Calculated properties

Calculations on the (110) surface of Y4AlSe2 in Cmcm (7.6 Å film) with optPBE-vdW yield a D(E) averaged from about 0.2 eV below to about 0.2 eV above EF of 0.811 states/eV per atom. With PBEsol, we obtain for Au2 Cu1 in I4/mmm a D(E) averaged from about 0.2 eV below to about 0.2 eV above EF of 0.271 states/eV per atom and an avg. Fermi velocity vF of 10.51 10⁵ m/s.